Simulation summary

GGA-PBEsol run on Ti₂N₂O (#139) (remark: doubtful) finished: ⟨ε∞⟩ = 9.809, mean κ_lat (T = 300 K) = 23.32 W/m-K, phonon thermal conductivity κph in the plane normal to c at 300 K = 24.64 W/m-K, c-axis κ_lat at 300 K = 20.67 W/m-K, orientation-averaged phonon thermal conductivity at 300 K for isotopically pure material = 23.48 W/m-K, long-wavelength index of refraction (isotropic average) = 3.132
MACE-MPA-0 (machine-learned potential) run on PdCu₂Cr (#123) finished: average volume per atom = 14 A^3/atom